Simulation summary

Task: estimate the PET-OMat-S+D3(BJ) (machine-learned potential) result for Al2SiO5 (Cmcm).
Answer: energy difference ΔE with respect to the P$\bar{1}$ phase 94.30 meV/atom

Task: estimate the EAM (force field) result for Al1 Cu1 (Pm$\bar{3}$m, No. 221).
Answer: energy difference ΔE with respect to the P$\bar{1}$ phase 71.53 meV/atom